r2SCAN meta-GGA predicts that trigonal Th3Cu4Sn2 (space group P-3m1) has a formation energy of -0.36 eV atom⁻¹.
r²SCAN+rVV10 gives monoclinic Cs5S2Cl (space group P2_1/c) a formation energy of -1.51 eV atom⁻¹.
r²SCAN+D3 predicts that monoclinic MgVO4H2 (space group P2_1/c) has a formation energy of -2.13 eV atom⁻¹.
r2SCAN meta-GGA predicts that cubic HfFe4Sb (space group F-43m) has a formation energy of -0.12 eV atom⁻¹.
r2SCAN meta-GGA gives monoclinic Ag3NbO4 (space group P2/c) a formation energy of -1.33 eV atom⁻¹.
DFT (PBE) gives tetragonal Rb2BaCl4 (space group I-42d) a formation energy of -2.24 eV atom⁻¹.
DFT (PBE) gives orthorhombic Li4Ba3As4 (space group Immm) a formation energy of -0.95 eV atom⁻¹.
r²SCAN+rVV10 predicts that rhombohedral Tl7Sb6S13 (space group R-3) has a formation energy of -0.38 eV atom⁻¹.